ordered BSe₀.₅S₀.₅ (space group R3m) by hybrid DFT (HSE06) => mean atomic volume 17.1 Å3/atom
intermetallic La₄NiAg (110) (space group F-43m), without spin polarization by DFT (r2SCAN) => surface energy γ 0.85 J m-2
yttrium copper sulfide YCu₃S₃ (space group R-3), element: Cu, temperature: 600, vacancies: 0 by PET-MAD corrected by r2SCAN, by classical dynamics => log Dtr (or upper bound) for Cu in the ideal lattice at T = 600 K -7.92 log₁₀ of cm²/s, log₁₀ Cu-ion conductivity (or upper bound) of the defect-free crystal at 600 K from MD with a DFT-corrected potential -2.94 S/cm
NaCuCdGeS4 (space group I-4) by HSE06+D3 => E_form -0.71 eV/atom
TlV₈Se₁₄S₂ (space group Pm) by DFT (r2SCAN) => mass density 4.65 g/cm³, decomposition energy (negative if stable) 30 meV atom⁻¹, atomization energy per atom 4.08 eV/atom, D(EF) 0.23 per eV per atom
lutetium scandium arsenide LuScAs₂ (space group R-3m) by DFT (r2SCAN) => mean atomic volume 21.7 Å3/atom
CaAlGeN₃ (space group Cc) by r2SCAN+rVV10 => mass density 4.03 g/cm³, decomposition energy (negative if stable) -9 meV atom⁻¹, atomization energy per atom 5.22 eV/atom
CrAlSb2 (space group Imm2), (011) surface by r2SCAN+rVV10 => surface energy γ 0.85 J m-2
Ga₃AsSe₃ (space group Cm) by hybrid DFT (HSE06) => theoretical smallest direct band-gap energy Eg,dir 1.36 eV [lab value: Ga2.25As0.75Se2.25 (alloy, sphalerite, F-43m): band gap 1.7 eV (conductivity and Hall vs temperature)]
V5Ni2Ge (space group Pmm2) by DFT (r2SCAN) => total magnetic moment per atom 0.00 Bohr magnetons per atom
CeZr2CN2 (space group C2/m) by DFT (r2SCAN) => shear modulus G 138 GPa, modulus of elasticity 339 GPa
lead lutetium yttrium oxide PbLu₅Y₆O₁₈ (space group P1) by DFT (r2SCAN) => bulk modulus B0 141 GPa